First-principles data

Within r2SCAN+rVV10, Ga-doped tetragonal (P42/nmc) ZrO₂ with Ga on 12.5% of cation sites and compensating vacancies on 3.12% of O sites (Zr₂₈Ga₄O₆₂ SQS supercell, one configuration, matched to the polar phase's (001) plane at 0% biaxial strain, own lowest-energy orientation) (remark: the tetragonal cell is distorted, and is tetragonal only on average) is found to have a mean bond length of Ga of 1.905 Å and a mean bond length of Zr of 2.144 Å.